Computed values

formula  functional  remark  result
Fm-3m Al(100) on Fm-3m YP(100)  r2SCAN+rVV10  -  work per unit area to separate the interface into two free surfaces 1.29 J m⁻²; shortest film–substrate distance 2.43 Å; contact potential difference V_CPD 0.295 eV
hexagonal Mg(0001)/tetragonal La2O2Te(103) interface  r2SCAN+rVV10  this method failed a lab check: work of separation  work per unit area to separate the interface into two free surfaces 0.780 J m⁻²
face-centered cubic Pt(111)/D019 Ti3Al(0001) interface  r2SCAN+rVV10  -  work per unit area to separate the interface into two free surfaces 6.51 J m⁻²; shortest film–substrate distance 2.61 Å; contact potential difference V_CPD 1.38 eV
NaCl-type TbAs(100)/cubic SrS(100) interface  r2SCAN+rVV10  this method failed a lab check: work of separation  work per unit area to separate the interface into two free surfaces 1.37 J m⁻²